Sc5Te6Se2 in C2/m, (001) surface; r2SCAN+rVV10; work function 6.64 eV
rhombohedral ScTi₂B₆ in #166, (101̄2) slab; r²SCAN; work function 4.02 eV
orthorhombic Mg₂Ag₃Ga in #65, (2 0 1̄) slab; r²SCAN; work function 4.24 eV
cubic Li₂MgNi in #216, (2 1 0) slab, spin-unpolarized; r²SCAN; work function 3.07 eV